Computed values

rhombohedral Bi2Te3 (R-3m), As interstitial (As_i), atoms exchanged with reservoirs of the pure elements by DFT-HSE06 (remark: a lower state may be missing; not checked against measurements) -> formation energy with Fermi level in mid gap 1.76 eV, most stable charge with Fermi level in mid gap 3 e, formation energy with Fermi level at valence band top (charge +3) 0.51 eV, formation energy with Fermi level at valence band top (charge -1) 2.50 eV
a-SiO2 with an OH site density of 4.1 sites/nm², reaction O-H* + Hf(NMe2)4 → O-Hf(NMe2)3* + HNMe2 (Hf(NMe2)4 = tetrakis(dimethylamido)hafnium) at a full inhibitor layer of butyltrihydroxysilane (bound by Si(nBu)(OH)3 + H* → SiC4H11O2* + H2O; 2.8 per nm²), less one molecule per cell,, slab cell with a surface area of 1.45 nm² by rev-vdW-DF2//r2SCAN+rVV10 (remark: not checked against measurements; from a constrained structure, not a true saddle; one patch of a glass that a learned potential made; the slab has a lower form) -> transition-state energy (relative to the separated reactants) -1.35 eV
a-HfO2 with an OH site density of 6.7 sites/nm², (cyclopentadienyl)tris(dimethylamido)hafnium adsorbed on a full inhibitor layer of methanethiol (bound by MeSH + OH* → CH3S* + H2O; 3.3 per nm²), slab cell with a surface area of 1.19 nm² by transition-state theory on HSE06-D3(BJ)//r2SCAN+rVV10 (remark: not checked against measurements; one patch of a glass that a learned potential made; with estimated vibrations) -> Arrhenius activation energy of molecular desorption (250 °C) 1.11 eV, log10 of the rate constant of molecular desorption in s⁻¹ (150 °C) 5.9, log10 of the rate constant of molecular desorption in s⁻¹ (250 °C) 8.5, log10 of the rate constant of molecular desorption in s⁻¹ (350 °C) 10.1
adsorbate-free Ru(0001), C atom (in C14H16Ru; bonded to 2 C and Ru, and to 2 Ru of the surface) of reacted Ru(EtCp)2 (split into C14H16Ru (on Ru) and 2 × H (on Ru)), coverage = 0.99/nm2 by r2SCAN+rVV10 (remark: other products may be lower) -> shortest bond length C-C 1.45 Å, longest bond length C-C 1.46 Å, bond length C-Ru 2.27 Å, shortest bond length C-Ru (to the surface) 2.08 Å, longest bond length C-Ru (to the surface) 2.43 Å, height above the adsorbate-free surface's top heavy atom 1.9 Å
Mo(cyclo[CCHCHCHCH]) adsorbed on Mo(321) by RPBE//rev-vdW-DF2 (remark: the same calculation in rev-vdW-DF2 missed its lab check) -> formation energy (against Mo(s), CH4(g) and H2(g)) 5.96 eV
Sc/Nb co-doped tetragonal HfO2 (P42/nmc) with 3.12% Sc and 3.12% Nb on the cation sites, fully relaxed Hf30ScNbO64 supercell, one special quasi-random structure by r2SCAN+rVV10 (remark: not checked against measurements) -> computed band gap (counting any defect levels) 3.8 eV
gas-phase reaction Co(tBu-dad)2 → Co(tBu-dad) + tBu-dad, tBu-dad: 1,4-di-tert-butyl-1,4-diazabutadiene by a collision-limit estimate on r2SCAN-D4//PBE0-D3(BJ) (remark: not checked against measurements; a ground state's spin is unsure) -> log10 of an upper bound on the high-pressure rate constant in s⁻¹ (200 °C) -17.5, log10 of an upper bound on the high-pressure rate constant in s⁻¹ (300 °C) -10.7, log10 of an upper bound on the high-pressure rate constant in s⁻¹ (400 °C) -6.0
a-InGaZnO4, O atom (bonded to 1 In, 1 Ga and 1 Zn; 2.84 Å from the defect) at interstitial H (charge -1; as H on metal; nearest metals In at 1.8 Å, In at 2.0 Å, Ga at 2.7 Å, Zn at 2.7 Å and Zn at 3.0 Å) by DFT-r2SCAN (remark: not checked against measurements; a learned potential made the glass; usually not the lowest form at this charge; includes a lasting rearrangement of the glass; without the cell's charged background, about 0.2 eV higher per unit of positive charge; with the core hole its sign may differ) -> initial-state O 1s binding-energy shift (relative to its element's mean in the defect-free film) -0.55 eV, initial-state O 1s binding-energy shift (relative to the same atom without the defect) -0.06 eV
gas-phase MnBr(CO)2 fragmenting into Mn(CO)2 and atomic bromine by PBE0-D3(BJ)//ωB97X-D3(BJ) (remark: not checked against measurements) -> bond dissociation energy at 0 K 3.57 eV
(001) surface of CuCl2, reaction Cu* + 2 Cl* + PMe3(g) → Cu vacancy + CuCl2(PMe3)(g) at a top Cu atom (originally bonded to 4 Cl), A = 1.67 nm² per surface cell by HSE06-D3(BJ)//r2SCAN+rVV10 (remark: not checked against measurements; a lower magnetic state may exist; its electronic state is in doubt) -> overall reaction energy per atom removed 1.80 eV
gas-phase addition Ta((CH3)3CN)(N(CH3)2)3 + SiH4 → TaH(SiH3NC(CH3)3)(N(CH3)2)3 by ωB97X-D3(BJ) -> reaction entropy at 298 K and 1 bar -173.9 J/(mol K), zero-point contribution to the reaction enthalpy 14.7 kJ/mol
alpha-Al2O3 (R-3c), F on O's site next to interstitial H, in its lowest form at each charge by DFT-HSE06 (remark: not checked against measurements) -> lowest principal value of the elastic dipole (positive if it expands the crystal) (charge -2, Fermi level at the valence band top) 3.4 eV, middle principal value of the elastic dipole (positive if it expands the crystal) (charge -2, Fermi level at the valence band top) 24.6 eV, highest principal value of the elastic dipole (positive if it expands the crystal) (charge -2, Fermi level at the valence band top) 45.3 eV
wurtzite GaN co-doped with Sr (25% of cation sites) and Ge (25% of cation sites), fully relaxed Ga24Sr12Ge12N48 supercell, one special quasi-random structure by DFT-HSE06 (remark: the same calculation in r2SCAN+rVV10 missed its lab check) -> optical permittivity perpendicular to c 5.43, optical permittivity along c 5.44
amorphous In-Ga oxide (In:Ga = 3:1), H atom (neighbours In at 1.87 Å (which has 5 O), In at 1.92 Å (5 O); nearest O at 2.31 and 2.58 Å) at an O vacancy holding one H (charge 0; as H on metal; the missing O was bonded to 4 In; nearest metals In at 1.9 Å, In at 2.0 Å, In at 2.4 Å, In at 3.8 Å and In at 3.8 Å) by DFT-r2SCAN (remark: a learned potential made the glass; it may ionize in a larger cell; this form is never the stable one in HSE06) -> net s spin on the atom (in its PAW sphere) 0.007 electrons
interstitial H near the a-Al2O3/a-InGaZnO4 interface, z = 2.2 Å into a-InGaZnO4 (z = 0 at interface 2), nearest bonded atoms 1 O at q = +1 and 1 In at q = -1 by HISS (remark: one site in one model; one charge is only metastable; the glass itself may hold the carrier; the same calculation in HSE06 missed its lab check) -> transition level above valence band of amorphous InGaZnO4 (+1/-1) 4.02 eV
a-Si3N4 with an areal density of 4.3 per nm² for NH2 and 4.3 per nm² for NH, MoOF4 adsorbed on a full inhibitor layer of acetylacetone (enol) (bound by Hacac + NH2* → C5H7O2* + NH3; 3.4 per nm²), cell footprint 1.16 nm², gas pressure set to 10 Pa by transition-state theory on rev-vdW-DF2//r2SCAN+rVV10 (remark: not checked against measurements; one patch of a glass that a learned potential made; the slab has a lower form; with estimated vibrations) -> log10 of the equilibrium fractional coverage by the intact molecule, ignoring reactions (400 °C) -4.1
(100) surface of HfF4, reaction Hf* + NH3(g) → Hf(NH3)* at a top Hf atom (originally bonded to 6 F), A = 1.52 nm² per surface cell by HSE06-D3(BJ)//r2SCAN+rVV10 (remark: not checked against measurements) -> reaction energy of the ligand's uptake -1.64 eV
aqueous [Ag(C2H2N3)(H2O)], linear, singlet, ligand bound by 1 ring N; ligand, in any protonation state: 1,2,4-triazole by B3LYP-D4/C-PCM with 12 explicit outer waters -> mean bond length from Ag to the ligand's ring N 2.087 Å, mean bond length from Ag to water 2.150 Å, number of hydrogen bonds donated to the outer waters 2, number of hydrogen bonds accepted from the outer waters 4
3C-SiC (F-43m), interstitial Si (Si_i), 3C polytype, charge +1, spin 1/2, about Cs symmetry, nucleus: Si with 4 C at 1.80 to 1.93 Å and 1 Si at 2.32 Å, 2.32 Å from the atom with the most spin by DD-PBE0 on HSE06 geometries (remark: this charge is never the stable one; the state is in doubt) -> net spin on the atom (in its Voronoi cell) 0.024 electrons
a-Ta2O5 with an OH site density of 4.7 sites/nm², reaction MoCl5 → MoCl4* + Cl* at a full inhibitor layer of butanethiol (bound by BuSH + OH* → C4H9S* + H2O; 3.1 per nm²), slab cell with a surface area of 1.27 nm² by optB88-vdW//r2SCAN+rVV10 (remark: not checked against measurements; an unconfirmed saddle; one patch of a glass that a learned potential made; other bonds change too; the slab has a lower form) -> transition-state energy (relative to the separated reactants) -0.24 eV
non-crystalline SiCN hydrogenated to 39 at.% H (cell formula Si36N22C28H54), reaction Si-H + HBr → Si-Br + H2 of one molecule with one Si-H bond, at one 1.49 Å Si–H bond selected for a low product energy, attacked Si coordinated by 1 H and 3 N, leaving H by 1 Si by PBE0-D3(BJ) on r2SCAN+rVV10 geometries (remark: barely checked against measurements; the glass is a bond-switching model; other bonds change too; probably about 0.2 eV too low, to judge by coupled cluster on molecules) -> transition-state energy (relative to the free gas and the empty glass) 0.91 eV, activation barrier (from the molecule's lowest state beside the bond) 0.75 eV
gaseous GaH3(OH2)⁺, doublet, cation of: aquatrihydridogallium by ωB97X-D3(BJ) -> Hirshfeld charge on the Ga atom 0.59 e, least positive Hirshfeld charge on one lone H on the central Ga -0.04 e, most positive Hirshfeld charge on one lone H on the central Ga 0.04 e, Hirshfeld charge on the aqua ligand 0.36 e, Hirshfeld spin population on the Ga atom 0.31, lowest Hirshfeld spin population on one lone H on the central Ga -0.01
clean tungsten (110) surface, reaction Hf(MeCp)2Me2 → Hf(MeCp)Me2* + MeCp* (Hf(MeCp)2Me2 = dimethylbis(methylcyclopentadienyl)hafnium), cell footprint 1.13 nm², gas pressure set to 10 Pa by transition-state theory on rev-vdW-DF2//r2SCAN+rVV10 (remark: this method missed its lab check on sticking probabilities; a higher saddle may lie on the way; crowded by its periodic images; no saddle was found; other bonds change too; the adsorbed molecule has a nearly broken bond; the product can fall back, so it assumes a further step that takes 1 s; with estimated vibrations) -> log10 of the net rate per site in s⁻¹, ignoring competing reactions (150 °C) -3.9, log10 of the net rate per site in s⁻¹, ignoring competing reactions (250 °C) -3.1, log10 of the net rate per site in s⁻¹, ignoring competing reactions (350 °C) -2.5, log10 of the net rate per site in s⁻¹, ignoring competing reactions (450 °C) -2.2
*CH3CN → *CH3C + *N on the Al/Ni-terminated NiAl(110) facet by rev-vdW-DF2 (remark: this method missed its lab check) -> activation barrier from the adsorbed reactant 1.52 eV, energy of the transition state relative to the gas-phase reactant 0.40 eV
C (Fd-3m), Cu substitutional (Cu_C), q = -1, spin state 2S = 2 by HSE06 (partly with r2SCAN force constants) + T-matrix (remark: not checked against measurements; leaves out scattering by the defect's spin or reorientation; rough, as its spin state depends on the k-points) -> resonant phonon-scattering frequency 6.4 THz
Si(110), with one H on each top Si atom, reaction Si-H* + PH3 → Si-PH2* + H2, 1.25 nm² cell by ωB97M-V//r2SCAN+rVV10 (remark: not checked against measurements) -> reaction energy (from the separated reactants to the adsorbed products) -0.15 eV, reaction energy (from the separated reactants to the separated products) -0.10 eV, desorption energy of the gaseous product 0.04 eV
gaseous methanethiol (MeSH), C atom (bonded to 3 H and S), molecule in vacuo by PBEsol ΔSCF on r2SCAN+rVV10 geometries -> core-level C 1s binding energy (from the vacuum level, calibrated to one measured line) 291.61 eV, core-level C 1s binding-energy shift (relative to C bonded to 4 H in gaseous CH4) 0.77 eV
NiSi2 (Fm-3m), 0.2 at.% excess Si by PBEsol + transition-state theory with r2SCAN vibrations (remark: the same calculation in r2SCAN missed its lab check on diffusion in compounds; which defect holds an off-stoichiometry is unsure; leaves out a mechanism that could be faster) -> Arrhenius activation energy at 300 °C of the net-transport (not tracer) diffusivity of Si 2.44 eV, log10 of the net-transport (not tracer) diffusivity of Si in cm²/s at 100 °C -32.9, log10 of the net-transport (not tracer) diffusivity of Si in cm²/s at 300 °C -21.4, log10 of the net-transport (not tracer) diffusivity of Si in cm²/s at 400 °C -18.2
monolayer PtS2 on a polar monolayer of α-In2Se3, 2×2 on √3×√3 cells, rotated by 30°, the polar layer strained to fit, the polar layer's dipole towards PtS2, which lies on its fourfold side by HSE06 on r2SCAN+rVV10 geometries (remark: not checked against measurements) -> valence band offset (PtS2's edge minus the polar layer's) -1.217 eV, valence band edge of PtS2 relative to the vacuum below the polar layer -8.234 eV, conduction band offset (PtS2's edge minus the polar layer's) -0.279 eV, conduction band edge of PtS2 relative to the vacuum below the polar layer -5.697 eV
anatase polymorph of TiO2, C2/c film in (112) orientation, strained +1% along both in-plane directions by r2SCAN+rVV10 (remark: not checked against measurements) -> strain energy relative to the stress-free cell 5.3 meV per formula unit, mean in-plane stress (positive if tensile) 2.4 GPa
gaseous PMe2(SiH3) by PBE0-D3(BJ) -> dipole moment 1.33 D, HOMO energy -6.58 eV, computed HOMO-LUMO gap 6.34 eV, zero-point energy 263.7 kJ/mol, standard entropy at 298 K 349 J/(mol K), harmonic wavenumber of the strongest infrared band 877 cm-1
gas-phase dissociative electron attachment e⁻ + ZrMeF3 → ZrMeF2 + F⁻ by PBE0-D3(BJ)//ωB97X-D3(BJ) (remark: not checked against measurements) -> thermochemical threshold energy at 0 K 3.49 eV